Computed values

Task: estimate the HSE result for an AlP(001) slab (space group P42/mnm) (11.7 Å film).
Answer: ionization potential 6.1 eV

Task: estimate the r²SCAN result for an Y4N2STe2(010) slab (space group C2/m) (7.9 Å film).
Answer: ionization potential 4.5 eV

Task: estimate the PBEsol+D3(BJ) result for the (010) surface of CdHg2S3 (space group Cc) (12.4 Å film).
Answer: ionization potential 5.6 eV

Q: What does r²SCAN+D4 give for a CdZn2SSe2(100) slab (space group I-4m2) (4.0 Å film)?
A: The ionization potential is 5.8 eV.

Q: What does GGA-PBEsol give for a sheet of Ca2MnBr6?
A: The ionization potential is 6.1 eV.

Task: estimate the r²SCAN+D3(BJ) result for the (100) surface of Hg3Zn2Te5 (space group C2) (15.0 Å film).
Answer: ionization potential 5.5 eV

Q: What does SOGGA give for the (110) surface of Cd3ZnTe4 (space group Pmc21) (8.6 Å film)?
A: The ionization potential is 5.3 eV.

Task: estimate the r²SCAN result for a MoReS2Te2(110) slab (space group Imm2) (10.0 Å film).
Answer: ionization potential 4.6 eV

Task: estimate the HSEsol result for a PbCdOCl2(001) slab (space group P21/c) (8.9 Å film).
Answer: ionization potential 7.5 eV

Q: What does HSE give for a MgCd3STe3(11-20) slab (space group P3m1) (4.5 Å film)?
A: The ionization potential is 6.2 eV.

Task: estimate the r²SCAN result for an In3AlN3P(11-20) slab (space group P3m1) (3.5 Å film).
Answer: ionization potential 5.5 eV

Q: What does r²SCAN give for the (11-20) surface of HgAlSCl (space group P3m1) (9.1 Å film)?
A: The ionization potential is 5.4 eV.

Q: What does vdW-DF-cx give for the (110) surface of Sn2HgS3 (space group I4/mmm) (11.5 Å film)?
A: The ionization potential is 4.5 eV.

Q: What does r²SCAN give for a SrAgBi(110) slab (space group F-43m) (10.0 Å film)?
A: The ionization potential is 3.8 eV.

Task: estimate the SOGGA result for neutral tin on the zinc site in a sheet of SnZnSeTe (36-atom cell) (remark: doubtful).
Answer: ionization potential 5.3 eV

Q: What does r²SCAN+SOC give for a KIrSe2(11-20) slab (space group R-3m) (9.7 Å film)?
A: The ionization potential is 3.6 eV.

Task: estimate the r²SCAN result for an InAl3BAs5(11-20) slab (space group R3m) (5.9 Å film).
Answer: ionization potential 4.8 eV

Q: What does mBEEF give for an ordered Mg0.75Zn0.25O(100) slab (space group Imm2) (3.5 Å film)?
A: The ionization potential is 5.5 eV.

Q: What does vdW-DF give for a sheet of ordered WS1.5Se0.5 (space group P21/m) (2 layers)?
A: The ionization potential is 5.1 eV.

Q: What does r²SCAN give for a Cs2SnBrI3(100) slab (space group Immm) (8.6 Å film)?
A: The ionization potential is 4.7 eV.

Q: What does GGA-PBEsol give for the (110) surface of CaY2Se4 (space group Imma) (5.8 Å film)?
A: The ionization potential is 5.4 eV.

Task: estimate the r²SCAN+D4+SOC result for a BeAg2I4(101) slab (space group I-42m) (16.7 Å film).
Answer: ionization potential 6.1 eV

Task: estimate the HISS result for a (100) film of CuGa2AsTe2 (about 10 Å thick (on the ordered crystal's own axes), with P for the outermost As).
Answer: ionization potential 4.6 eV

Task: estimate the GGA-PBEsol result for a Cs2LiCrBr6(10-10) slab (space group P-3m1) (12.9 Å film).
Answer: ionization potential 5.1 eV

Q: What does HISS give for the (11-20) surface of CuGePS (space group R3m) (5.6 Å film)?
A: The ionization potential is 6.0 eV.

Task: estimate the vdW-DF3-opt2 result for a (110) film of CdSnSb2 (about 14 Å thick).
Answer: ionization potential 4.7 eV

Q: What does r²SCAN give for the (110) surface of BiTeS (space group C2/m) (8.2 Å film)?
A: The ionization potential is 4.2 eV.

Task: estimate the HSEsol result for the (11-20) surface of KZnSb (space group P-6m2) (6.7 Å film).
Answer: ionization potential 4.1 eV

Q: What does HSE give for an InAl2PSb2(11-20) slab (space group P3m1) (6.4 Å film)?
A: The ionization potential is 5.4 eV.

Task: estimate the DFT-LDA result for the (10-10) surface of Cd5ZnSe6 (space group P31m) (12.8 Å film).
Answer: ionization potential 5.9 eV

Q: What does GGA-PBEsol give for the (11-20) surface of BaZrO3 (space group R-3c) (8.9 Å film)?
A: The ionization potential is 5.9 eV.

Task: estimate the DFT-LDA result for a sheet of Hf2ZrS4Se2.
Answer: ionization potential 6.2 eV